Calculations on double perovskite OsInCa2O6 with r2SCAN yield a mean spins with what they induce (Os) of 3 μB.
Calculations on monoclinic Mg5AgO6 [C2/m] with r2SCAN yield a mean spins with what they induce (Ag) of 1 μB.
Calculations on monoclinic RuCoLaSrO6 [Pc] with r2SCAN+U yield a mean spins with what they induce (Co) of 3 μB and a mean spins with what they induce (Ru) of 3 μB.
Calculations on tetragonal Al5MnHf [P4/mmm] with r2SCAN yield a mean spins with what they induce (Mn) of 2.08 μB.